Within harmonic transition-state theory on r2SCAN+rVV10//rev-vdW-DF2, the reaction Al(N(CH3)2)3Br* → Al(N(CH3)2)2Br* + N(CH3)2* on Al-terminated γ-TiAl(110) (remark: the same calculation in rev-vdW-DF2 missed its lab check on barriers; the slab's lower magnetic state isn't used) is found to have a log10 of the forward rate constant in s⁻¹ (200 °C) of 7.0, a log10 of the forward rate constant in s⁻¹ (300 °C) of 8.0, a log10 of the forward rate constant in s⁻¹ (400 °C) of 8.8 and a log10 of the backward rate constant in s⁻¹ (300 °C, per site at unit coverages) of 1.8. Within harmonic transition-state theory on RPBE//rev-vdW-DF2, *AlF₂ → *AlF + *F on Al₃Ti(110) (Al-terminated) is found to have a log10 of the forward rate constant in s⁻¹ (200 °C) of 7.0, a log10 of the forward rate constant in s⁻¹ (300 °C) of 8.0, a log10 of the forward rate constant in s⁻¹ (400 °C) of 8.8 and a log10 of the backward rate constant in s⁻¹ (300 °C, per site at unit coverages) of 12.0. Within harmonic transition-state theory on rev-vdW-DF2, the reaction Al(CH3)F2* → AlF2* + CH3* on Al/Ni-terminated NiAl(110) (remark: this method missed its lab check on barriers) is found to have a log10 of the forward rate constant in s⁻¹ (200 °C) of 3.7, a log10 of the forward rate constant in s⁻¹ (300 °C) of 5.3, a log10 of the forward rate constant in s⁻¹ (400 °C) of 6.5, a log10 of the backward rate constant in s⁻¹ (300 °C, per site at unit coverages) of 10.9 and a log10 of the reaction probability per collision from the gas (300 °C) of 0.0. Within harmonic transition-state theory on optB88-vdW//rev-vdW-DF2, the dissociation of adsorbed CH₂CHCHCH₂ into adsorbed CH₂CHCHCH and H on Ru(101̄1) (remark: the same calculation in rev-vdW-DF2 missed its lab check on barriers) is found to have a log10 of the forward rate constant in s⁻¹ (200 °C) of 10.5, a log10 of the forward rate constant in s⁻¹ (300 °C) of 11.0, a log10 of the forward rate constant in s⁻¹ (400 °C) of 11.3, a log10 of the backward rate constant in s⁻¹ (300 °C, per site at unit coverages) of 7.6 and a log10 of the reaction probability per collision from the gas (300 °C) of 0.0. the reaction of adsorbed NH₃ with adsorbed F to form adsorbed NH₂ and adsorbed HF on the Si-terminated (111) facet of NiSi₂ was studied in harmonic transition-state theory on RPBE//rev-vdW-DF2 (remark: no saddle was found on the path), where its log10 of the forward rate constant in s⁻¹ (200 °C, per site at unit coverages) equals 2.8, its log10 of the forward rate constant in s⁻¹ (300 °C, per site at unit coverages) equals 5.0 and its log10 of the forward rate constant in s⁻¹ (400 °C, per site at unit coverages) equals 6.2. the reaction Mo((CH3)3CN)2Cl2* + Zn(C2H5)2* → Mo((CH3)3CN)2Cl* + Zn(C2H5)2Cl* on Mo(110) was studied in harmonic transition-state theory on RPBE//rev-vdW-DF2 (remark: close to its periodic image, so may depend on the cell's size; the barrier may be far too high, as the path may not begin at the reactant's lowest pose; only an estimate, as no saddle converged; a reactant or product has no intact minimum), where its log10 of the forward rate constant in s⁻¹ (200 °C, per site at unit coverages) equals -10.6, its log10 of the forward rate constant in s⁻¹ (300 °C, per site at unit coverages) equals -6.8 and its log10 of the forward rate constant in s⁻¹ (400 °C, per site at unit coverages) equals -4.2. Within harmonic transition-state theory on RPBE//rev-vdW-DF2, Al₃Sc(111), Al/Sc-terminated: C₂H₂* → 2 CH* is found to have a log10 of the forward rate constant in s⁻¹ (200 °C) of 1.3, a log10 of the forward rate constant in s⁻¹ (300 °C) of 3.3, a log10 of the forward rate constant in s⁻¹ (400 °C) of 4.8, a log10 of the backward rate constant in s⁻¹ (300 °C, per site at unit coverages) of 7.9 and a log10 of the reaction probability per collision from the gas (300 °C) of 0.0. cleavage of Ir(CH₂CHCH₂)(CO)* into Ir(CO)* and CH₂CHCH₂* on IrSi(011) terminated by Si (axis convention b < a < c) was studied in harmonic transition-state theory on rev-vdW-DF2 (remark: this method missed its lab check on barriers), where its log10 of the forward rate constant in s⁻¹ (200 °C) equals 8.0, its log10 of the forward rate constant in s⁻¹ (300 °C) equals 8.8, its log10 of the forward rate constant in s⁻¹ (400 °C) equals 9.4 and its log10 of the backward rate constant in s⁻¹ (300 °C, per site at unit coverages) equals 8.7. Within harmonic transition-state theory on RPBE//rev-vdW-DF2, the dissociation of adsorbed CH₃CH₂CH into adsorbed CH₃CH₂C and H on Rh(211) is found to have a log10 of the forward rate constant in s⁻¹ (200 °C) of 10.1, a log10 of the forward rate constant in s⁻¹ (300 °C) of 10.6, a log10 of the forward rate constant in s⁻¹ (400 °C) of 10.9 and a log10 of the backward rate constant in s⁻¹ (300 °C, per site at unit coverages) of 5.7. the dissociation of adsorbed IrI₂ into adsorbed IrI and I on Ir(111) was studied in harmonic transition-state theory on optB88-vdW//rev-vdW-DF2 (remark: the same calculation in rev-vdW-DF2 missed its lab check on barriers), where its log10 of the forward rate constant in s⁻¹ (200 °C) equals 9.7, its log10 of the forward rate constant in s⁻¹ (300 °C) equals 10.2, its log10 of the forward rate constant in s⁻¹ (400 °C) equals 10.5 and its log10 of the backward rate constant in s⁻¹ (300 °C, per site at unit coverages) equals 9.4. the dissociation of adsorbed CHC(CF₃)O into adsorbed CHC(CF₂)O and F on Cu(111) was studied in harmonic transition-state theory on optB88-vdW//rev-vdW-DF2 (remark: the same calculation in rev-vdW-DF2 missed its lab check on barriers), where its log10 of the forward rate constant in s⁻¹ (200 °C) equals 3.5, its log10 of the forward rate constant in s⁻¹ (300 °C) equals 5.1, its log10 of the forward rate constant in s⁻¹ (400 °C) equals 6.3 and its log10 of the backward rate constant in s⁻¹ (300 °C, per site at unit coverages) equals 10.8. Within harmonic transition-state theory on r2SCAN+rVV10//rev-vdW-DF2, the reaction tmm* → CH2C(CH)CH2* + H* on Si-terminated tetragonal MoSi2(112) (tmm: trimethylenemethane) (remark: the same calculation in rev-vdW-DF2 missed its lab check on barriers) is found to have a log10 of the forward rate constant in s⁻¹ (200 °C) of 1.0, a log10 of the forward rate constant in s⁻¹ (300 °C) of 3.1, a log10 of the forward rate constant in s⁻¹ (400 °C) of 4.5 and a log10 of the backward rate constant in s⁻¹ (300 °C, per site at unit coverages) of 2.8. Within harmonic transition-state theory on rev-vdW-DF2, the dissociation of adsorbed CCHCHC into adsorbed CCHCC and H on W(110) (remark: this method missed its lab check on barriers) is found to have a log10 of the forward rate constant in s⁻¹ (200 °C) of 3.6, a log10 of the forward rate constant in s⁻¹ (300 °C) of 5.2, a log10 of the forward rate constant in s⁻¹ (400 °C) of 6.4 and a log10 of the backward rate constant in s⁻¹ (300 °C, per site at unit coverages) of 3.9. Within harmonic transition-state theory on optB88-vdW//rev-vdW-DF2, the reaction Ta(CH3)Cl4* → TaCl4* + CH3* on Al-terminated Al3Ta(110) (remark: the same calculation in rev-vdW-DF2 missed its lab check on barriers) is found to have a log10 of the forward rate constant in s⁻¹ (200 °C) of 7.4, a log10 of the forward rate constant in s⁻¹ (300 °C) of 8.1 and a log10 of the forward rate constant in s⁻¹ (400 °C) of 8.6. Within harmonic transition-state theory on rev-vdW-DF2, the reaction SiHCH3* → CH3* + SiH* on Ni/Si-terminated NiSi(111) (remark: this method missed its lab check on barriers) is found to have a log10 of the forward rate constant in s⁻¹ (200 °C) of 2.6, a log10 of the forward rate constant in s⁻¹ (300 °C) of 4.3, a log10 of the forward rate constant in s⁻¹ (400 °C) of 5.4 and a log10 of the backward rate constant in s⁻¹ (300 °C, per site at unit coverages) of -3.7. Within harmonic transition-state theory on rev-vdW-DF2, the reaction Pt(MeCp)(CH2)(CH3)2* → Pt(MeCp)(CH3)2* + CH2* on Pt(111) (remark: this method missed its lab check on barriers) is found to have a log10 of the forward rate constant in s⁻¹ (200 °C) of 10.6, a log10 of the forward rate constant in s⁻¹ (300 °C) of 11.0, a log10 of the forward rate constant in s⁻¹ (400 °C) of 11.3 and a log10 of the backward rate constant in s⁻¹ (300 °C, per site at unit coverages) of 6.4. Within harmonic transition-state theory on optB88-vdW//rev-vdW-DF2, the loss of one F atom from adsorbed Al(CH₃)₃F to the Al/Ir-terminated IrAl(110) surface, leaving Al(CH₃)₃* and F* (remark: the same calculation in rev-vdW-DF2 missed its lab check on barriers) is found to have a log10 of the forward rate constant in s⁻¹ (200 °C) of -5.5, a log10 of the forward rate constant in s⁻¹ (300 °C) of -2.2 and a log10 of the forward rate constant in s⁻¹ (400 °C) of 0.1. the reaction CH3NH2* → CH2NH2* + H* on N-terminated ε-TaN(10-11) was studied in harmonic transition-state theory on r2SCAN+rVV10//rev-vdW-DF2 (remark: the same calculation in rev-vdW-DF2 missed its lab check on barriers), where its log10 of the forward rate constant in s⁻¹ (200 °C) equals 3.6, its log10 of the forward rate constant in s⁻¹ (300 °C) equals 5.2, its log10 of the forward rate constant in s⁻¹ (400 °C) equals 6.3, its log10 of the backward rate constant in s⁻¹ (300 °C, per site at unit coverages) equals -1.7 and its log10 of the reaction probability per collision from the gas (300 °C) equals 0.0. the reaction Ti(CH3CH(CH3)O)(CH3C(CH3)O)* → Ti(CH3CH(CH3)O)* + CH3C(CH3)O* on Si-terminated C54-TiSi2(111) was studied in harmonic transition-state theory on optB88-vdW//rev-vdW-DF2 (remark: the same calculation in rev-vdW-DF2 missed its lab check on barriers; the barrier may be too low, as DFT didn't follow the whole path), where its log10 of the forward rate constant in s⁻¹ (200 °C) equals 4.6, its log10 of the forward rate constant in s⁻¹ (300 °C) equals 6.2, its log10 of the forward rate constant in s⁻¹ (400 °C) equals 7.3 and its log10 of the backward rate constant in s⁻¹ (300 °C, per site at unit coverages) equals 8.3. Within harmonic transition-state theory on r2SCAN+rVV10//rev-vdW-DF2, the dissociation of adsorbed CuH into adsorbed Cu and H on Al-terminated θ-CuAl₂(001) (remark: the same calculation in rev-vdW-DF2 missed its lab check on barriers; the surface itself rearranges) is found to have a log10 of the forward rate constant in s⁻¹ (200 °C) of 11.4, a log10 of the forward rate constant in s⁻¹ (300 °C) of 11.8 and a log10 of the forward rate constant in s⁻¹ (400 °C) of 12.1. Within harmonic transition-state theory on RPBE//rev-vdW-DF2, the reaction Ti(NH2)Cl4* → Ti(NH)Cl4* + H* on N/Ti-terminated TiN(100) is found to have a log10 of the forward rate constant in s⁻¹ (200 °C) of -0.5, a log10 of the forward rate constant in s⁻¹ (300 °C) of 1.8, a log10 of the forward rate constant in s⁻¹ (400 °C) of 3.5 and a log10 of the backward rate constant in s⁻¹ (300 °C, per site at unit coverages) of 7.1. Within harmonic transition-state theory on optB88-vdW//rev-vdW-DF2, the reaction CH₂CHC(a) → CHCHC(a) + H(a) on δ-Ni₂Si(100), Ni termination, b < a < c axis convention (remark: the same calculation in rev-vdW-DF2 missed its lab check on barriers) is found to have a log10 of the forward rate constant in s⁻¹ (200 °C) of 3.7, a log10 of the forward rate constant in s⁻¹ (300 °C) of 5.3, a log10 of the forward rate constant in s⁻¹ (400 °C) of 6.4 and a log10 of the backward rate constant in s⁻¹ (300 °C, per site at unit coverages) of 5.9. Within harmonic transition-state theory on RPBE//rev-vdW-DF2, the loss of one I atom from adsorbed Hf(NH)I₂ to the Hf/N-terminated HfN(100) surface, leaving Hf(NH)I* and I* (remark: the program warned about an electronic state) is found to have a log10 of the forward rate constant in s⁻¹ (200 °C) of 9.2, a log10 of the forward rate constant in s⁻¹ (300 °C) of 9.8, a log10 of the forward rate constant in s⁻¹ (400 °C) of 10.2 and a log10 of the backward rate constant in s⁻¹ (300 °C, per site at unit coverages) of 7.7. cyclo[CH(SiCl)CHCHCHCH]* → cyclo[CH(Si)CHCHCHCH]* + Cl* on the Si-terminated (101̄2) surface of TaSi₂ was studied in harmonic transition-state theory on optB88-vdW//rev-vdW-DF2 (remark: the same calculation in rev-vdW-DF2 missed its lab check on barriers), where its log10 of the forward rate constant in s⁻¹ (200 °C) equals 7.8, its log10 of the forward rate constant in s⁻¹ (300 °C) equals 8.6, its log10 of the forward rate constant in s⁻¹ (400 °C) equals 9.1 and its log10 of the backward rate constant in s⁻¹ (300 °C, per site at unit coverages) equals 4.8. *CH₃C → *CH₂C + *H on CoSi₂(111) (Si-terminated) was studied in harmonic transition-state theory on r2SCAN+rVV10//rev-vdW-DF2 (remark: the same calculation in rev-vdW-DF2 missed its lab check on barriers), where its log10 of the forward rate constant in s⁻¹ (200 °C) equals 3.7, its log10 of the forward rate constant in s⁻¹ (300 °C) equals 5.2, its log10 of the forward rate constant in s⁻¹ (400 °C) equals 6.3 and its log10 of the backward rate constant in s⁻¹ (300 °C, per site at unit coverages) equals 4.4. the reaction Al(N(CH3)2)F* → Al(N(CH3)2)* + F* on Al/Co-terminated CoAl(110) was studied in harmonic transition-state theory on r2SCAN+rVV10//rev-vdW-DF2 (remark: the same calculation in rev-vdW-DF2 missed its lab check on barriers; the slab's lower magnetic state isn't used), where its log10 of the forward rate constant in s⁻¹ (200 °C) equals 4.3, its log10 of the forward rate constant in s⁻¹ (300 °C) equals 6.0, its log10 of the forward rate constant in s⁻¹ (400 °C) equals 7.1 and its log10 of the backward rate constant in s⁻¹ (300 °C, per site at unit coverages) equals 11.2. Within harmonic transition-state theory on RPBE//rev-vdW-DF2, the reaction Rh(Cp)* + H* → Rh* + CpH* on Al/Rh-terminated RhAl(110) (remark: the saddle has no imaginary mode on a rigid slab; the saddle is only one stage's, and another may be higher; DFT didn't follow the whole path) is found to have a log10 of the forward rate constant in s⁻¹ (200 °C, per site at unit coverages) of -8.2, a log10 of the forward rate constant in s⁻¹ (300 °C, per site at unit coverages) of -4.4, a log10 of the forward rate constant in s⁻¹ (400 °C, per site at unit coverages) of -1.8 and a log10 of the backward rate constant in s⁻¹ (300 °C, per site at unit coverages) of 7.3.